First-principles data

* AlB2-type ScB2 (P6/mmm), Se substituting for B, 1 in 16: r2SCAN density of electronic states g(E) within roughly 0.4 eV on either side of the Fermi level 0.245 states/eV per atom